Computed values

crystal, space group, case, theory, remark, result
ordered Hf0.5Zr0.5S3, "Pm, no. 6", -, r²SCAN+D3(BJ), -, mean atomic volume 20.5 Å³ per atom
ordered MgGe0.5Si0.5O3, "Cc, no. 9", -, MACE-MPA-0 (machine-learned potential), -, arithmetic mean of the Voigt and Reuss shear moduli 67.99 GPa; Hill Young's modulus E_H 166.6 GPa; VRH Poisson's ratio 0.225; longitudinal sound speed in the polycrystalline material 7.187 km/s; transverse acoustic velocity v_T in polycrystalline form 4.281 km/s; Debye characteristic temperature from elastic data 634.8 K
YAgSSe, "P2_1, no. 4", -, r²SCAN, -, heat of formation -1.51 eV/atom
Nb2CoIrPd8, "P-4m2, no. 115", -, r²SCAN, -, D_calc 11.37 g/cm3; average nearest-neighbor distance ⟨d_NN⟩ 2.662 Å; lattice parameter a 5.093 Å; cell parameter along the c axis 7.252 Å; average Pd-site bond length (6 nearest neighbors) 2.552 Å
Mg2CdGeSe4, "Cm, no. 8", -, rev-vdW-DF2, -, mean atomic volume 21.9 Å³ per atom
WInO4, "P-3m1, no. 164", -, GGA-PBEsol, -, heat of formation -1.86 eV/atom
CoNi5, C2/m, -, MEAM (force field), without LO-TO splitting, highest phonon wavenumber at q = 0 (without LO–TO splitting) 315 cm-1
ordered Cd0.8Zn0.2Se0.6S0.2Te0.2, "C2, no. 5", Imm2 order with 20% unlike pairs, Stillinger-Weber (force field), -, relative energy vs. the Imm2 ordering with 40% heteroatomic pairs 4.753 meV per atom
PtAgCuAl, "Pmmm, no. 47", -1.6% biaxial strain in the (001) plane, r²SCAN, -, maximum distance from Ag to its first-shell neighbors 2.855 Å; lattice strain perpendicular to the (001) planes 1.738 %
SnPbMg2Se2Te2, "P3m1, no. 156", -2% biaxial strain in the (0001) plane, HSE, -, calculated smallest valence-to-conduction band gap at the same k-point 2.081 eV; median photon energy of the optical transitions 4.600 eV; energy relative to the unstrained structure 5.762 meV per atom; average in-plane stress (σ_xx + σ_yy)/2 (tensile > 0) -1.522 GPa
ZnZrO3, "Pnma, no. 62", -, optB88-vdW, -, hole effective mass (harmonic mean over directions) 1.018 m0
V3IrNi3Si5, "R3m, no. 160", -, GGA-PBEsol, -, total magnetic moment per atom 0.08 μB per atom
Ti4FeRh, "P4/mmm, no. 123", -, SevenNet-0 (machine-learned potential), -, lowest optical-branch frequency at the BZ center (negative for an imaginary mode) 50.32 cm-1
InFeGaF6, "C2, no. 5", -, GGA-PBEsol, -, mean atomic volume 16.1 Å³ per atom
MgGaF5, "C2/c, no. 15", -3.6% biaxial strain in the (100) plane, GW (G₀W₀@HSE06), -, calculated smallest valence-to-conduction band gap at the same k-point 10.91 eV
UO2Br, "Cmcm, no. 63", +1.6% uniaxial strain along [100], vdW-DF2, doubtful: the gap is so narrow that the bands may be crossed or inverted, calculated E_gap 0.04 eV